Simulation summary

[RPBE//rev-vdW-DF2] O2* dissociation to 2 O* on the Ir(111) surface covered with 1.2 EtCp per nm², cell cross-section 1.61 nm^2 (remark: any barrier to entering the layer is left out): transition-state level on the energy profile, with the gas-phase reactant as zero = -0.70 eV
[r2SCAN+rVV10//rev-vdW-DF2] SiH2(CH3)2(a) → SiH2CH3(a) + CH3(a) on the ruthenium (0001) surface (remark: the same calculation in rev-vdW-DF2 missed its lab check; it probably has a faster way to split; only an estimate, as no saddle converged; a reactant or product has no intact minimum): transition-state level on the energy profile, with the gas-phase reactant as zero = -2.58 eV